hexagonal TlAg₃MgTiO₆ (space group P6̄c2, no. 188); DFT-HSE06; enthalpy of formation -1.41 eV atom⁻¹
trigonal Ta₄NbC₅ (space group P3̄m1, no. 164); DFT-r2SCAN; net magnetization 0.00 μB per atom
trigonal ZrSi₂N₄ (space group P3̄m1, no. 164); DFT-r2SCAN; net magnetization 0.00 μB per atom
(311)-oriented cubic MnRuTe surface (space group F4̄3m, no. 216); DFT-r2SCAN; surface energy 1.16 J/m²